formula; symmetry; case; method; remark; result
4H-SiC; P63mc; Cl on C's site next to Ga on Si's site, 4H polytype, charge +1, spin 1/2, on the hexagonal site of C and the hexagonal site of Si, about Cs symmetry, nucleus: Si with 4 C at 1.87 to 1.90 Å, 3.15 Å from the atom with the most spin, mean of 2 alike; DD-PBE0 on HSE06 geometries; -; atomic spin population (Voronoi partitioning) 0.014 electrons
baddeleyite-type HfO2; -; lutetium-on-hafnium substitution next to a copper interstitial (Lu_Hf–Cu_i), charge -1, spin 1/2, about C1 symmetry, nucleus: Cu with 4 O at 1.96 to 2.34 Å, 3 Hf at 2.59 to 2.74 Å and 1 Lu at 2.64 Å, part of the defect and with the most spin; DD-PBE0 on HSE06 geometries; this charge is never the stable one; atomic spin population (Voronoi partitioning) 0.265 electrons
ZrSiO4; I41/amd; La on Zr's site, charge +1, spin 1, about C1 symmetry, nucleus: O with 1 Si at 1.66 Å and 2 Zr at 2.20 to 2.30 Å, 2.26 Å from the atom with the most spin; r2SCAN on HSE06 geometries; the defect's images may have set the spin's place; atomic spin population (Voronoi partitioning) 0.329 electrons
diamond (C); -; substitutional nitrogen next to substitutional nitrogen (NC–NC), charge +1, spin 1/2, about D3d symmetry, nucleus: C with 4 C at 1.54 Å, 4.85 Å from the atom with the most spin, mean of 6 alike; r2SCAN on HSE06 geometries; -; atomic spin population (Voronoi partitioning) 0.002 electrons
diamond cubic Si; No. 227; substitutional tellurium next to substitutional zinc (TeSi–ZnSi), charge +1, spin 1/2, about Cs symmetry, nucleus: Si with 3 Si at 2.32 to 2.36 Å and 1 Zn at 2.39 Å, with the most spin, mean of 2 alike; HSE06; probably depends on the cell's size; "atomic spin population (Voronoi partitioning) 0.145 electrons; local s-channel spin population (PAW-sphere projection) 0.006 electrons; atomic p spin population ρp (PAW sphere) 0.062 electrons; Nd↑ − Nd↓ in the atom's PAW sphere 0.002 electrons"
corundum (Al2O3); -; iridium interstitial (Ir_i), charge 0, spin 1/2, about C1 symmetry, nucleus: Ir with 5 O at 2.01 to 2.48 Å and 1 Al at 2.18 Å, part of the defect and with the most spin; PBEsol on HSE06 geometries; this charge is never the stable one; atomic spin population (Voronoi partitioning) 0.692 electrons
HfZrO4; No. 7; fluorine-on-oxygen substitution next to a titanium-on-hafnium substitution (FO–TiHf), polar orthorhombic phase, Hf and Zr in alternate (001) planes, charge +2, spin 1/2, on the O site with 1 Hf and 2 Zr at a mean 2.11 Å, about C1 symmetry, nucleus: Zr with 7 O at 2.02 to 2.36 Å, 2.36 Å from the atom with the most spin; DD-PBE0 on HSE06 geometries; -; atomic spin population (Voronoi partitioning) -0.003 electrons
antiferrodistortive SrTiO3; -; osmium-on-titanium substitution (OsTi), charge 0, spin 1, about C1 symmetry, nucleus: Os with 6 O at 1.93 to 2.00 Å, part of the defect and with the most spin; DD-PBE0 on HSE06 geometries; some of the distortion may be the host's own; atomic spin population (Voronoi partitioning) 1.331 electrons